With SevenNet-l3i5 (machine-learned potential), we obtain for Pb2TiBiSe6 (space group R-3) a V/N of 28.6 A^3/atom.